Simulation summary

At the transition-state theory on optB88-vdW//r2SCAN+rVV10 level, the reaction C6H6N* + H2O → aniline + OH* at a full inhibitor layer of aniline (bound by aniline + OH* → C6H6N* + H2O; 4.2 per nm²) on amorphous HfO2 with 6.7 OH/nm² (10 Pa gas pressure, 1.19 nm² cell) (remark: r2SCAN+rVV10 missed its lab check on layers' densities and losses; one patch of a glass that a learned potential made) shows a log10 k in s⁻¹ for the product desorption step at 250 °C of 12.2.
According to transition-state theory on rev-vdW-DF2//r2SCAN+rVV10, the reaction Ru(PhEt)(Et-chd) → C16H21Ru* + H* (by C-H scission; Ru(PhEt)(Et-chd) = (1-ethyl-1,4-cyclohexadiene)(ethylbenzene)ruthenium) on clean (111) surface of copper (10 Pa gas pressure, 1.48 nm² cell) (remark: this method missed its lab check on sticking probabilities; a lower path may exist; assumes that the H is carried off; with estimated vibrations) has a common logarithm of the net per-site reaction rate in s⁻¹ at 150 °C, competition from other reactions ignored of -4.7, a common logarithm of the net per-site reaction rate in s⁻¹ at 250 °C, competition from other reactions ignored of -4.0, a common logarithm of the net per-site reaction rate in s⁻¹ at 350 °C, competition from other reactions ignored of -3.6 and a common logarithm of the net per-site reaction rate in s⁻¹ at 450 °C, competition from other reactions ignored of -3.2.
At the optB88-vdW//r2SCAN+rVV10 level, the reaction MeSO3H → O3SMe* + H* (by O-H scission; MeSO3H = methanesulfonic acid) on clean (0001) surface of ruthenium (supercell area of 1.01 nm²) (remark: not checked against measurements) shows a reaction energy with the products still adsorbed, referenced to the separated reactants of -2.39 eV.
At the transition-state theory on rev-vdW-DF2//r2SCAN+rVV10 level, the reaction [C6H5O3P]H* + Ru(EtCp)2 → [C6H5O3P]Ru(EtCp)* + EtCpH (Ru(EtCp)2 = bis(ethylcyclopentadienyl)ruthenium) at a full inhibitor layer of phenylphosphonic acid (bound by PhPO3H2 + OH* → PC6H6O3* + H2O; 3.4 per nm²) on amorphous SiO2 with 4.1 OH/nm² (10 Pa gas pressure, 1.45 nm² cell) (remark: not checked against measurements; from a constrained structure, not a true saddle; one patch of a glass that a learned potential made; the slab has a lower form; with estimated vibrations) shows a common logarithm of the net per-site reaction rate in s⁻¹ at 150 °C, competition from other reactions ignored of -25.0, a common logarithm of the net per-site reaction rate in s⁻¹ at 250 °C, competition from other reactions ignored of -20.9 and a common logarithm of the net per-site reaction rate in s⁻¹ at 350 °C, competition from other reactions ignored of -18.0.
At the transition-state theory on optB88-vdW//r2SCAN+rVV10 level, the reaction Cl* + SiH3Cl → H* + SiH2Cl2 on Si0.5Ge0.5(100)-(2×1), with one Cl on each dimer atom (1.22 nm² cell, gas at 10 Pa) (remark: r2SCAN+rVV10 missed its lab check on sticking probabilities; one random arrangement of the alloy) shows an activation energy of the reaction from the adsorbed state, from the local Arrhenius slope at 250 °C of 1.35 eV, a log10(k/s⁻¹) from the adsorbed state at 250 °C of -2.0, a log10 of the reverse rate constant in s⁻¹ at 250 °C of 0.6 and a log10 of the reactive uptake coefficient at 250 °C of -15.2.
At the transition-state theory on r2SCAN+rVV10 level, MoF6 adsorbed on a full inhibitor layer of butylphosphonic acid (bound by BuPO3H2 → PC4H10O3* + ½ H2; 5.4 per nm²) on clean (110) surface of tungsten (supercell area of 1.48 nm²) (remark: not checked against measurements; each molecule is taken to wait as the bound ion; the adsorbed precursor is ionized, so this holds only at about one per cell; with estimated vibrations) shows an Arrhenius desorption activation energy of the intact molecule at 400 °C of 1.97 eV, a log10(ν_des / s⁻¹) for desorption of the intact molecule at 400 °C of 15.3, a lg(k_des/s⁻¹), molecular desorption, T = 250 °C of -3.7, a lg(k_des/s⁻¹), molecular desorption, T = 400 °C of 0.6 and a lg(k_des/s⁻¹), molecular desorption, T = 550 °C of 3.2.
According to rev-vdW-DF2//r2SCAN+rVV10, the reaction [C4H9S]* + TiBr4 → Br* + [C4H9S]TiBr3 at a full inhibitor layer of butanethiol (bound by BuSH → C4H9S* + ½ H2; 5.6 per nm²), less one molecule per cell, on bare TiN(100) (1.78 nm² cell) (remark: not checked against measurements; from a constrained structure, not a true saddle; the reference layer relaxed to a lower form) has an apparent activation energy relative to the separated reactants of 1.81 eV and an energy barrier with respect to the adsorbed state of 2.23 eV.
At the transition-state theory on r2SCAN+rVV10 level, the reaction Ru(acac)3 → Ru(acac)2* + acac* (Ru(acac)3 = tris(acetylacetonato)ruthenium) on bare Co(0001) (1.47 nm² cell, gas at 10 Pa) (remark: this method missed its lab check on sticking probabilities; crowded by its periodic images; from a constrained structure, not a true saddle; the adsorbed molecule has a nearly broken bond; with estimated vibrations) shows an activation energy of the reaction from the adsorbed state, from the local Arrhenius slope at 250 °C of 0.28 eV, a log10 A (s⁻¹), reaction from the adsorbed state, 250 °C of 11.6, a log10(k/s⁻¹) from the adsorbed state at 250 °C of 9.0 and a log10 of forward reaction events per site per second at 250 °C, disregarding the reverse reaction of 4.1.